1. gaseous CrOF4, name: tetrafluorooxochromium: binary-encounter-Bethe (BEB) theory on G0W0 levels//ωB97X-D3(BJ) (remark: not checked against measurements) electron-impact TICS at 15 eV 0.0251 Å², electron-impact TICS at 20 eV 1.26 Å², electron-impact TICS at 30 eV 4.06 Å², electron-impact TICS at 50 eV 7.16 Å², electron-impact TICS at 70 eV 8.54 Å², electron-impact TICS at 100 eV 9.26 Å²
2. paratellurite (tellurium dioxide), substitutional bismuth on the tellurium site (Bi_Te): r²SCAN with HSE06 band edges (remark: a charge may not be stable; a further charge may be stable; this method missed its lab check) upper limit of the stable charge-state range 1 e, lowest stable defect charge state -1 e